DFT results

[r2SCAN+rVV10] benzene adsorbed on α-cristobalite SiO2(101) with 4.9 single silanols per nm², coverage 0.61 per nm², intact: shortest nonbonded distance from adsorbate C to surface H = 2.32 Å
[r2SCAN+rVV10] SiH(NMe2)3 adsorbed on Si(100)-(2×1), with one NH2 and one H on each dimer, and every NH2 on the same side of the row, coverage 0.85 per nm², intact: shortest nonbonded distance from adsorbate C to surface H = 2.73 Å
[r2SCAN+rVV10] C2H4 adsorbed on 4H-SiC(0001), with one H on each top Si atom, coverage 1.02 per nm², intact: shortest nonbonded distance from adsorbate C to surface H = 3.00 Å, largest change in C-H bond length on adsorption = 0.001 Å, largest change in C-C bond length on adsorption = 0.000 Å
[r2SCAN+rVV10] hexafluorobutadiene adsorbed on TiN(111), with a full layer of NH in the places of the next N, coverage 1.08 per nm², intact (remark: an idealized termination): shortest nonbonded distance from adsorbate C to surface H = 2.63 Å